[HSE06 hybrid DFT] monoclinic Mg2SnF6 (space group C2/c): net magnetization = 0.00 μ_B/atom
[r2SCAN+rVV10] cubic Cu6MnWSe8 (space group F-43m): net magnetization = 0.19 μ_B/atom
[r2SCAN+U] triclinic Sr16Cu7MoO28 (space group P1) (remark: the magnetic order is undecided): net magnetization = 0.02 μ_B/atom
[r2SCAN meta-GGA] Zr2MoPd (space group P4/mmm): net magnetization = 0.00 μ_B/atom
[DFT (PBEsol)] hexagonal LuOs3B2 (space group P6/mmm): net magnetization = 0.00 μ_B/atom
[HSEsol] monoclinic NiIn15Te8S16 (space group Cm) (remark: the magnetic order is undecided): net magnetization = 0.00 μ_B/atom
[HSEsol] tetragonal CaSnAs2 (space group I-42d): net magnetization = 0.00 μ_B/atom
[r2SCANh] Ca2NiPtP2 (space group Pmc21): net magnetization = 0.00 μ_B/atom
[r2SCAN meta-GGA] Sr23YZr4O32 (space group Cmmm): net magnetization = 0.00 μ_B/atom
[r2SCAN meta-GGA] Sc4HfN5 (space group R-3m): net magnetization = 0.00 μ_B/atom
[r2SCAN meta-GGA] orthorhombic MgNi2Sn2 (space group Cmcm): net magnetization = 0.00 μ_B/atom
[r2SCAN+U] Sr2Mn2O5 (space group Pbam): net magnetization = 0.00 μ_B/atom